At the harmonic transition-state theory on RPBE//rev-vdW-DF2 level, the decomposition of surface-bound BH2N(CH3)2 to surface-bound BHN(CH3)2 and hydrogen adatom on Mo(111) shows a log10 of the forward rate constant in s⁻¹ at 200 °C of 13.0, a log10 of the forward rate constant in s⁻¹ at 300 °C of 13.1, a log10 of the forward rate constant in s⁻¹ at 400 °C of 13.1, a log10 of the reverse rate coefficient in s⁻¹ per surface site at 300 °C, for unit coverages of the reacting species of 9.2 and a log10 of the reactive sticking coefficient at 300 °C of 0.0.
At the harmonic transition-state theory on RPBE//rev-vdW-DF2 level, the decomposition of surface-bound RuOF to surface-bound RuF and oxygen adatom on Ru(0001) shows a log10 of the forward rate constant in s⁻¹ at 200 °C of 9.5, a log10 of the forward rate constant in s⁻¹ at 300 °C of 10.1, a log10 of the forward rate constant in s⁻¹ at 400 °C of 10.5 and a log10 of the reverse rate coefficient in s⁻¹ per surface site at 300 °C, for unit coverages of the reacting species of 4.2.
According to harmonic transition-state theory on rev-vdW-DF2, the reaction O2* → 2 O* on Ir(111) precovered with 3.1 acac per nm² (1.61 nm² cell, acac: acetylacetonate) (remark: this method missed its lab check on clean surfaces' barriers; the layer rearranges into a lower form than its reference; an adsorbed state may be short-lived; the layer has a lower arrangement that the search missed; the barrier may be far too high, as the path may not begin at the reactant's lowest pose; counts from the reactant's rearranged layer; the top may be too high, as its layer is in a higher form than the reactant's; the search may have missed a lower arrangement of the layer) has a log10 of the forward rate constant in s⁻¹ at 200 °C of 9.2, a log10 of the forward rate constant in s⁻¹ at 300 °C of 9.9 and a log10 of the forward rate constant in s⁻¹ at 400 °C of 10.4.
At the harmonic transition-state theory on rev-vdW-DF2 level, dissociation of adsorbed AlH(acac) into adsorbed AlH and adsorbed acetylacetonate on the (111) surface of Rh (acac: acetylacetonate) (remark: this method missed its lab check on barriers) shows a log10 of the forward rate constant in s⁻¹ at 200 °C of -5.9, a log10 of the forward rate constant in s⁻¹ at 300 °C of -2.9, a log10 of the forward rate constant in s⁻¹ at 400 °C of -0.8 and a log10 of the reverse rate coefficient in s⁻¹ per surface site at 300 °C, for unit coverages of the reacting species of 10.6.